Calculated properties

Calculations on CaMgHf2P4 (space group P4/mmm) with MACE-MPA-0 (machine-learned potential) yield an average volume per atom of 19.2 Å3/atom.
With BLYP, we obtain for a nanosheet of LiF$_{2}$ (lithium fluoride) (remark: doubtful) an average DOS within approximately ±0.4 eV of the Fermi level of 1.370 states/eV per atom.
Calculations on TiVO4 (space group I-4m2) (+2.4% uniaxial strain along [001]) with DFT (PBE) yield a magnetic moment per atom of 0.17 μB per atom.
Calculations on c-boron monophosphide (+3% strain applied along the [111] axis) with PET-OMat-S (machine-learned potential) yield a frequency of the lowest Γ-point optical mode (negative values denote imaginary frequencies) of 760.7 1/cm.
With DFT (r2SCAN), we obtain for intermetallic Pd$_{4}$FePt$_{3}$ (space group I4/mmm, No. 139) a formation energy per atom of -0.13 eV per atom.
Calculations on SnGe2Si3N8 (space group C2) with DFT (r2SCAN) yield a calculated band gap E$_{g}$ of 2.83 eV.
Calculations on Al2GaInO6 (space group R3, #146) (-0.75% biaxial strain in the (0001) plane) with SevenNet-0 (machine-learned potential) yield an average volume per atom of 10.0 Å3/atom.
Calculations on HfZrTiS6 (space group P3m1) with MACE-MPA-0 (machine-learned potential) yield a frequency of the lowest Γ-point optical mode (negative values denote imaginary frequencies) of 35.53 1/cm.